| Compound | System | Method | Remark | Result |
|---|---|---|---|---|
| In-Ga-Zn oxide (amorphous, 2:1:3 metal atomic ratio) | Zn atom (bonded to 5 O; 3.64 Å from the defect) at interstitial H (charge +1; as a hydroxyl; nearest metals In at 2.5 Å, Zn at 2.6 Å, In at 2.6 Å, Zn at 2.7 Å and Zn at 2.8 Å) | HSE06 on r2SCAN geometries | such values missed their lab check; a learned potential made the glass; the sign means little, as η is near 1 | ⁶⁷Zn NMR quadrupolar coupling parameter C_Q -14.9 MHz |
| In-Ga-Zn oxide (amorphous, 1:3:6 metal atomic ratio) | Zn atom (bonded to 4 O and 1 H; to 4 O without the defect; 1.93 Å from the defect) at interstitial H (charge -1; as H on metal; nearest metals Zn at 1.7 Å, Zn at 1.8 Å, Zn at 1.9 Å, Zn at 2.4 Å and Ga at 3.1 Å) | LAK on r2SCAN geometries | such values missed their lab check; a learned potential made the glass; usually not the lowest form at this charge; includes a lasting rearrangement of the glass | ⁶⁷Zn NMR quadrupolar coupling parameter C_Q -7.2 MHz |
| non-crystalline Ga-Zn oxide of metal composition Ga:Zn = 2:1 | Zn atom (bonded to 5 O; to 4 O without the defect; 3.10 Å from the defect) at interstitial H (charge -1; as a hydroxyl; nearest metals Ga at 2.2 Å, Ga at 2.2 Å, Zn at 2.4 Å, Ga at 2.9 Å and Ga at 3.1 Å) | DFT-r2SCAN | such values missed their lab check; a learned potential made the glass; metals trap two of the electrons | ⁶⁷Zn NMR quadrupolar coupling parameter C_Q 21.5 MHz; quadrupole asymmetry parameter η 0.85 |
| non-crystalline In-Zn oxide of metal composition In:Zn = 1:5 | Zn atom (with a share of the trapped electrons; neighbours O at 2.05, 2.08 and 2.34 Å; H at 2.16 Å; nearest metal Zn at 2.52 Å; 1.7 Å from the defect) at an O vacancy holding one H (charge -1; as H on metal; the missing O was bonded to 1 In and 3 Zn; nearest metals Zn at 1.7 Å, Zn at 1.9 Å, In at 2.1 Å, Zn at 2.6 Å and Zn at 2.9 Å) | DFT-r2SCAN | such values missed their lab check; a learned potential made the glass; it may ionize in a larger cell; metals trap two of the electrons, and in HSE06 such forms are almost never as stable as charge +1; the sign means little, as η is near 1 | ⁶⁷Zn NMR quadrupolar coupling parameter C_Q -18.9 MHz; quadrupole asymmetry parameter η 0.94 |
| In-Ga-Zn oxide (amorphous, 1:1:4 metal atomic ratio) | Zn atom (bonded to 5 O; to 4 O without the defect; 3.89 Å from the defect) at interstitial H (charge -1; as a hydroxyl; nearest metals Zn at 2.5 Å, Zn at 2.5 Å, Zn at 2.5 Å, Zn at 2.8 Å and Ga at 3.2 Å) | HSE06 on r2SCAN geometries | such values missed their lab check; a learned potential made the glass; it may ionize in a larger cell; metals trap two of the electrons, and in HSE06 such forms are almost never as stable as charge +1 | ⁶⁷Zn NMR quadrupolar coupling parameter C_Q -16.7 MHz |
| non-crystalline In-Zn oxide of metal composition In:Zn = 1:2 | Zn atom (bonded to 4 O; 3.22 Å from the defect) at interstitial H (charge -1; as H on metal; nearest metals Zn at 1.7 Å, In at 2.0 Å, Zn at 2.7 Å, In at 2.8 Å and Zn at 2.9 Å) | LAK on r2SCAN geometries | such values missed their lab check; a learned potential made the glass; usually not the lowest form at this charge; includes a lasting rearrangement of the glass | ⁶⁷Zn NMR quadrupolar coupling parameter C_Q 20.7 MHz |
| non-crystalline In-Zn oxide of metal composition In:Zn = 1:3 | Zn atom (bonded to 4 O; 3.30 Å from the defect) at interstitial H (charge -1; as a hydroxyl; nearest metals Zn at 2.4 Å, Zn at 2.9 Å, In at 2.9 Å, Zn at 2.9 Å and In at 3.0 Å) | DFT-r2SCAN | such values missed their lab check; a learned potential made the glass; it may ionize in a larger cell; metals trap two of the electrons, and in HSE06 such forms are almost never as stable as charge +1; includes a lasting rearrangement of the glass | ⁶⁷Zn NMR quadrupolar coupling parameter C_Q 36.8 MHz; quadrupole asymmetry parameter η 0.45 |
| In-Ga-Zn oxide (amorphous, 2:1:2 metal atomic ratio) | Zn atom (bonded to 4 O at 1.91 to 2.04 Å), quenched sample no. 5, free of defects | HSE06 on r2SCAN geometries | such values missed their lab check; a learned potential made the glass | ⁶⁷Zn NMR quadrupolar coupling parameter C_Q 16.4 MHz |
| In-Ga-Zn oxide (amorphous, 1:1:2 metal atomic ratio) | Zn atom (bonded to 4 O at 1.87 to 2.01 Å), quenched sample no. 7, free of defects | HSE06 on r2SCAN geometries | such values missed their lab check; a learned potential made the glass | ⁶⁷Zn NMR quadrupolar coupling parameter C_Q -24.3 MHz |
| amorphous Ga-Zn oxide (Ga:Zn = 1:5) | Zn atom (bonded to 4 O; 3.33 Å from the defect) at an O vacancy holding two H (charge +2; as one H on metal and a hydroxyl; the missing O was bonded to 2 Ga and 1 Zn; nearest metals Ga at 1.7 Å, Zn at 2.0 Å, Ga at 2.9 Å, Zn at 3.0 Å and Ga at 3.3 Å) | DFT-r2SCAN | such values missed their lab check; a learned potential made the glass; the sign means little, as η is near 1 | ⁶⁷Zn NMR quadrupolar coupling parameter C_Q -18.9 MHz; quadrupole asymmetry parameter η 0.94 |
| non-crystalline Ga-Zn oxide of metal composition Ga:Zn = 1:2 | Zn atom (with a share of the trapped electrons; neighbours O at 1.93, 2.03 and 2.07 Å; nearest metal Zn at 2.40 Å; 1.83 Å from the defect) at an O vacancy (charge 0; the missing O was bonded to 1 Ga and 3 Zn; nearest metals Zn at 1.7 Å, Zn at 1.8 Å, Zn at 1.9 Å, Ga at 3.0 Å and Zn at 3.2 Å) | DFT-r2SCAN | such values missed their lab check; a learned potential made the glass; includes a lasting rearrangement of the glass; the sign means little, as η is near 1 | ⁶⁷Zn NMR quadrupolar coupling parameter C_Q 18.3 MHz; quadrupole asymmetry parameter η 0.98 |
| non-crystalline In-Zn oxide of metal composition In:Zn = 1:1 | Zn atom (bonded to 5 O; 2.66 Å from the defect) at an O vacancy (charge 0; the missing O was bonded to 2 In and 2 Zn; nearest metals In at 1.4 Å, Zn at 1.7 Å, In at 2.6 Å, Zn at 2.7 Å and Zn at 3.0 Å) | DFT-r2SCAN | such values missed their lab check; a learned potential made the glass; it may ionize in a larger cell; the sign means little, as η is near 1 | ⁶⁷Zn NMR quadrupolar coupling parameter C_Q -15.1 MHz; quadrupole asymmetry parameter η 0.91 |
| amorphous Ga-Zn oxide (Ga:Zn = 1:1) | Zn atom (bonded to 4 O at 1.94 to 2.03 Å), defect-free, quenched sample 5 | HSE06 on r2SCAN geometries | such values missed their lab check; a learned potential made the glass; the sign means little, as η is near 1 | ⁶⁷Zn NMR quadrupolar coupling parameter C_Q -17.3 MHz |
| In-Ga-Zn oxide (amorphous, 4:2:3 metal atomic ratio) | Zn atom (bonded to 4 O and 1 H; to 4 O without the defect; 1.75 Å from the defect) at an O vacancy with one H 2.8 Å away (charge -1; as H on metal; the missing O was bonded to 3 In; the metals nearest to the vacant site are In at 1.9 Å, In at 2.0 Å, In at 2.5 Å, In at 3.1 Å and In at 3.2 Å) | LAK on r2SCAN geometries | such values missed their lab check; a learned potential made the glass; metals trap two of the electrons, and in HSE06 such forms are almost never as stable as charge +1 | ⁶⁷Zn NMR quadrupolar coupling parameter C_Q 20.7 MHz |
| amorphous In-Ga-Zn oxide (In:Ga:Zn = 5:1:3) | Zn atom (bonded to 5 O; 3.47 Å from the defect) at an O vacancy holding one H (charge +1; as H on metal; the missing O was bonded to 2 In and 2 Zn; nearest metals Zn at 1.8 Å, In at 2.2 Å, In at 2.2 Å, Zn at 2.9 Å and Zn at 3.5 Å) | DFT-r2SCAN | such values missed their lab check; a learned potential made the glass | ⁶⁷Zn NMR quadrupolar coupling parameter C_Q -15.4 MHz; quadrupole asymmetry parameter η 0.89 |
| amorphous In-Zn oxide (In:Zn = 2:1) | Zn atom (bonded to 4 O; to 5 O without the defect; 3.70 Å from the defect) at an O vacancy (charge 0; the missing O was bonded to 4 In; nearest metals In at 1.4 Å, In at 2.0 Å, In at 2.4 Å, In at 2.8 Å and Zn at 3.7 Å) | HSE06 on r2SCAN geometries | such values missed their lab check; a learned potential made the glass | ⁶⁷Zn NMR quadrupolar coupling parameter C_Q 32.2 MHz |
| non-crystalline Ga-Zn oxide of metal composition Ga:Zn = 5:1 | Zn atom (bonded to 4 O; 3.50 Å from the defect) at interstitial H (charge -1; as a hydroxyl; nearest metals Ga at 2.3 Å, Ga at 2.3 Å, Zn at 3.0 Å, Ga at 3.0 Å and Ga at 3.1 Å) | HSE06 on r2SCAN geometries | such values missed their lab check; a learned potential made the glass; the structure isn't a minimum in HSE06; metals trap two of the electrons | ⁶⁷Zn NMR quadrupolar coupling parameter C_Q 39.8 MHz |